First-principles data

1. amorphous InGaZnO4 of low density (5.24 g/cm³), O atom (neighbours Ga at 1.90 Å (which has 4 O), Ga at 1.96 Å (3 O), Ga at 1.99 Å (4 O); 2.03 Å from the defect) at an O vacancy (charge 0; the missing O was bonded to 2 Ga and 1 Zn; nearest metals Ga at 1.7 Å, Ga at 1.8 Å, Zn at 1.9 Å, Zn at 2.9 Å and Zn at 3.6 Å): DFT-r2SCAN (remark: such values missed their lab check; a learned potential made the glass; the sign means little, as η is near 1) oxygen-17 quadrupolar coupling C_Q -6.00 MHz, quadrupolar asymmetry 0.91